Computed values

Q: What does DFT-r2SCAN give for Sc<sub>3</sub>Y<sub>2</sub>Se<sub>6</sub> (C2/m)?
A: The interband ε2 (3 eV) is 2.8 and the interband ε2 (5 eV) is 8.5.

Q: What does DFT-HSE06 give for GaYTeO<sub>6</sub> (P-31c)?
A: The calculated band gap is 5.32 eV.

Q: What does DFT-r2SCAN give for Ca3PtIn3Ge2 (P-62m)?
A: The mean Bader basin volume (Ca) is 14.2 Å³, the mean Bader basin volume (Pt) is 28.9 Å³, the mean Bader basin volume (In) is 23.7 Å³ and the mean Bader basin volume (Ge) is 31.6 Å³.

Q: What does r2SCAN+rVV10 give for PtSr<sub>4</sub>AsO (I4mm)?
A: The electrons per atom (filled shells, O 2p) is 5.4 and the band centre from the Fermi level (filled shells, O 2p) is -4.16 eV.

Task: estimate the DFT-r2SCAN result for CrVB<sub>4</sub> (Immm).
Answer: reflectance (450 nm) 50 %, reflectance (550 nm) 52 %, reflectance (633 nm) 53 % and reflectance (650 nm) 54 %

Task: estimate the DFT-r2SCAN result for CaPd2Bi (Pmmn).
Answer: field gradient Vzz (Ca) -1.75 ×10²¹ V/m², field gradient's asymmetry (Ca) 0.46, quadrupole coupling size (Ca) 1.72 MHz, highest NQR line (Ca) 0.361 MHz, field gradient Vzz (Pd) 7.00 ×10²¹ V/m² and field gradient's asymmetry (Pd) 0.28

Q: What does DFT-r2SCAN give for Al<sub>5</sub>Cu<sub>6</sub>Sc<sub>2</sub> (Pm-3)?
A: The energy of formation is -0.41 eV/atom.

Q: What does DFT-r2SCAN give for Al<sub>2</sub>Ag<sub>9</sub>Ca<sub>3</sub> (Immm)?
A: The calculated band gap is 0.00 eV.